Formula & Symmetry & Method & Atomic volume [A^3/atom] \\
\hline
Ca2Cu4SbAs3 & P-4m2 & r2SCAN meta-GGA & 18.6 \\
BaZn$_5$ & P6/mmm & r2SCAN meta-GGA & 19.7 \\
Sr$_3$Ca$_4$Zn & P4/mmm & r2SCAN meta-GGA & 42.6 \\
YW$_4$O$_{12}$ & Fmmm & r2SCAN+U & 12.9 \\
BaWN$_3$ & P2 & r2SCAN meta-GGA & 18.6 \\
TlAlP$_2$O$_7$ & P2$_1$/c & r2SCAN meta-GGA & 12.8 \\
cubic Cu4DyIn & F-43m, No. 216 & r2SCAN meta-GGA & 15.3 \\
CoNi$_5$Pt$_6$ & Cmmm & r2SCAN meta-GGA & 13.2 \\
PtTe$_2$Br & C2/m & r2SCAN+rVV10 & 26.1 \\
Y4AuSe2S & P2/m & r2SCAN meta-GGA & 24.0 \\
Ta$_6$VPt & Pm$\bar{3}$ & r2SCAN meta-GGA & 17.2 \\
LaAg$_6$Si$_2$ & P4/mmm & r2SCAN meta-GGA & 18.7 \\
YSc$_5$Ru$_4$ & P4/mmm & r2SCAN meta-GGA & 18.8 \\
In2HfTeO8 & Cmmm & r2SCAN meta-GGA & 12.5 \\
monoclinic AgF5Si & C2/c, No. 15 & r2SCAN meta-GGA & 12.9 \\
MnFe$_2$I$_6$Br$_2$ & P$\bar{3}$ & r2SCAN+U+rVV10 & 39.1 \\